## surface of amorphous HfO2, initially bare, where 7.5 O per nm² are each replaced by 2 F, recoil ejection of HfF from the surface, single trajectory, 15.19 eV kick to the whole HfF group along the outward normal (1 Hf-O and 5 Hf-F surface bonds, Hf 2.21 Å below the topmost atom), 1.19 nm² cell at 0 K, fragment taken as the kicked atoms with the ligands they carried, less any lost on the way
r2SCAN molecular dynamics results
remark: may be off, as the trajectory didn't conserve energy well; a learned potential made the glass
force pulling the departing fragment back (at 14.75 fs): 4.92 eV/Å
force pulling the departing fragment back (at 27.58 fs): 6.36 eV/Å
force pulling the departing fragment back (at 46.87 fs): 6.11 eV/Å
force pulling the departing fragment back (at 65.16 fs): 1.80 eV/Å
force pulling the departing fragment back (at 87.57 fs): 4.14 eV/Å
force pulling the departing fragment back (at 116.18 fs): -1.85 eV/Å

## initially bare Cu(111), then modified (added N: 4.6 per nm²), recoil ejection of CuN from the surface, kick along the outward normal to the group CuN as a whole with ligands that it shared with its neighbours, which has 8 Cu-Cu, 1 Cu-N and 3 N-Cu bonds to the surface and whose Cu lies 0.27 Å below the highest atom, 0.66 nm² cell at 0 K, one trajectory after a recoil of 8.228 eV, the departing fragment being the kicked atoms with any ligands that hung on them, less any that have broken away
r2SCAN molecular dynamics results
force pulling the departing fragment back (at 12.98 fs): 3.18 eV/Å
force pulling the departing fragment back (at 25.29 fs): 4.43 eV/Å
force pulling the departing fragment back (at 40.85 fs): 4.32 eV/Å
force pulling the departing fragment back (at 61.94 fs): 1.02 eV/Å
force pulling the departing fragment back (at 87.2 fs): 1.21 eV/Å
force pulling the departing fragment back (at 118.08 fs): 0.26 eV/Å